Calculated properties

Within r2SCAN+rVV10, the reaction MoCl5 → MoCl4* + Cl* at a full inhibitor layer of benzotriazole (bound by benzotriazole → C6H4N3* + ½ H2; 5.0 per nm²) on clean TiN(100) (1.78 nm² of surface per supercell) (remark: not checked against measurements; from a constrained structure, not a true saddle) is found to have an energy of the transition state with respect to the separated reactants of 3.30 eV and a ΔETS = ETS(with inhibitor) − ETS(without inhibitor), best site on each surface of 8.93 eV.
Within HSE06 ΔSCF on r2SCAN+rVV10 geometries, a C atom (in CH4InO; bonded to 3 H and In) of the adsorbed product of the step O-InMe2* + H2O → O-InMe(OH)* + CH4 (earlier: InMe3 binds at O-H and loses Me as CH4) on hydroxyl-terminated wurtzite ZnO(0001) with bridging OH at a surface density of 5.6 nm⁻² (coverage 0.92 × 10¹⁴ cm⁻²) (remark: its lab check passed, but had no case like this; the slab has an unscreened polarization field; the slab's own field lowers the top's lines by roughly 0.2 eV against the substrate's; the product may have lower forms) is found to have a BE(C 1s) relative to E_vac of the surface prior to adsorption (single-line experimental calibration) of 287.79 eV.
Within HSE06 (partly with r2SCAN force constants) + T-matrix and Boltzmann transport, a S dopant on an O site in alpha-alumina [R-3c] (isotropic average, with 1e20 neutral defects per cm³) (remark: the same calculation in r2SCAN missed its lab check) is found to have a 300 K lattice thermal conductivity with phonon MFPs boundary-limited to 20 nm of 11.1 W/(m·K), a 300 K lattice thermal conductivity with phonon MFPs boundary-limited to 100 nm of 18.0 W/(m·K) and a 300 K lattice thermal conductivity with phonon MFPs boundary-limited to 1000 nm of 26.7 W/(m·K).
Within PBEsol + transition-state theory with r2SCAN vibrations, Rh vacancy in RhAl [Pm-3m] (remark: the same calculation in r2SCAN missed its lab check on diffusion in compounds) is found to have a log₁₀ of the defect's own diffusivity (cm²/s, not multiplied by defect concentration) at 300 °C of -31.1.
Within harmonic transition-state theory on rev-vdW-DF2, the reaction COOH* → CO2* + H* on Ru(0001) precovered with 11.8 O per nm² (1.02 nm² cell) (remark: this method missed its lab check on clean surfaces' barriers) is found to have a log10 k_fwd (s⁻¹) at 200 °C of -0.4, a log10 k_fwd (s⁻¹) at 300 °C of 1.9, a log10 k_fwd (s⁻¹) at 400 °C of 3.6 and a log10 kb (s⁻¹ per site, unit coverages) at 300 °C of -3.2.
A surface Cu atom (bonded to 9 Cu, and to Cl and Mo of the adsorbate; 0.1 Å above the adsorbate-free surface's top heavy atom; one of 2 alike) beside intact adsorbed MoCl5 on bare Cu(111) (coverage 1.14 per nm²) was studied in PBEsol ΔSCF on r2SCAN+rVV10 geometries (remark: its lab check passed, but had no case like this; may include a change of magnetic state), where its binding energy of the Cu 2p3/2 photoemission line (zero at the Fermi level, calibrated using one measured line) equals 932.74 eV and its Cu 2p3/2 relative binding energy (substrate line set to zero) equals -0.07 eV.
Within r2SCAN+rVV10, the reaction SiHCl3(g) → SiHCl2* + Cl* (dissociative adsorption) at the two atoms of one dimer (bare Si and bare Si) on otherwise Cl-passivated Si(001)-2×1 surface (slab model with a 2.36 nm² lateral cell) (remark: not checked against measurements) is found to have a ΔE_ads before reaction (negative if bound) of -0.60 eV and a reaction energy ΔE, separated reactants → product of -2.16 eV.
Within r2SCAN meta-GGA, an In atom (bonded to 4 O and 1 H; to 4 O without the defect; 1.85 Å from the defect) at interstitial H (charge -1; as H on metal; nearest metals Zn at 1.7 Å, In at 1.9 Å, Ga at 3.1 Å, Ga at 3.4 Å and Zn at 3.4 Å) in amorphous InGaZnO4 of low density (5.53 g/cm³) (remark: such values missed their lab check, which had only other elements; a learned potential made the glass; usually not the lowest form at this charge) is found to have a C_Q(¹¹⁵In) of 134 MHz and a quadrupolar asymmetry of 0.54.
A Zn atom (bonded to 4 O; 2.96 Å from the defect) at interstitial H (charge -1; as H on metal; nearest metals Zn at 1.8 Å, Zn at 1.9 Å, In at 2.1 Å, Zn at 2.9 Å and Zn at 3.0 Å) in amorphous In-Zn oxide (In:Zn = 1:3) was studied in r2SCAN meta-GGA (remark: not checked against measurements; a learned potential made the glass; usually not the lowest form at this charge; without the cell's charged background, about 0.2 eV higher per unit of positive charge; with the core hole its sign may differ), where its initial-state Zn 1s core-level binding energy shift relative to the Zn average in the defect-free film equals 0.42 eV and its initial-state chemical shift of the Zn 1s XPS binding energy from the same atom's defect-free value equals 0.14 eV.
Within r2SCAN+rVV10, the reaction Si-C + HF → Si-F + H-C of one molecule with one Si-C bond in hydrogenated amorphous silicon carbonitride (SiCN:H) with 21% H (modelled as Si46N32C26H28) (at one 1.91 Å bond picked as typical, with the attacked Si bonded to 2 N and 2 C, and the leaving C to 4 Si at angles of 98°, 118° and 137° to the bond, with the molecule beside it, before it reacts) (remark: the glass is a bond-switching model) is found to have a Bader effective charge of the Si being attacked of 2.80 e, a Bader charge on the leaving C atom of -2.68 e, a Bader effective charge of the F atom originating from the molecule of -0.79 e and a Bader charge on the transferred H atom of 0.69 e.
Within one-shot HSE06 on r2SCAN+rVV10 orbitals and geometries, a vacuum-separated Hf0.5Zr0.5O2 (001) slab containing 6 cation layers and constructed from the monoclinic structure (space group P21/c) (layered Hf/Zr ordering, 4 adsorbed H2O per face, 27 Å² surface cell) (remark: the same calculation in r2SCAN+rVV10 missed its lab check) is found to have a specific surface energy (mean of both faces, relative to the crystal and free H2O at 0 K) of -0.58 J m⁻² and an adsorption energy per H2O relative to the bare film (negative if favorable) of -0.881 eV.
SiMe3(NMe2) adsorbed on 4H-SiC(0001), with one H on each top Si atom (coverage 1.02 × 10¹⁴ cm⁻², molecular state) was studied in rev-vdW-DF2//r2SCAN+rVV10 (remark: not checked against measurements), where its ΔE_ads (negative means binding) equals -0.42 eV.